DFT-r2SCAN predicts that GaAl3N4 (C2/m) (remark: doubtful) has a hole mass (harmonic mean over directions) of 0.806 m_e. LAK gives orthorhombic Rb2SiAsP (Ima2) a hole mass (harmonic mean over directions) of 0.883 m_e. In the lab, InTe (tetragonal, I4/mcm) shows a hole mass of 0.26 m_e. PBEsol+D3(BJ) gives monoclinic InTe (C2/m) a hole mass (harmonic mean over directions) of 0.258 m_e. DFT-PBEsol gives orthorhombic Ca2OS (Pmmn) a hole mass (harmonic mean over directions) of 0.512 m_e. LMBJ predicts that PbSbAsO6 (P312) (on the lattice of BaSbAsO6) has a hole mass (harmonic mean over directions) of 0.759 m_e. SCAN+rVV10 gives tetragonal CuAl3P2Se2 (P-4m2) a hole mass (harmonic mean over directions) of 0.640 m_e. DFT-PBEsol predicts that triclinic ZnInGaSe3Te (P1) (uniaxially strained by +2.4% along [100]) has a hole mass (harmonic mean over directions) of 0.238 m_e, an energy relative to the unstrained cell of 1.564 meV/atom and a uniaxial stress, positive in tension of 0.818 GPa. DFT-PBEsol gives tetragonal FrRb2NbTe4 (I-42m) a hole mass (harmonic mean over directions) of 0.788 m_e.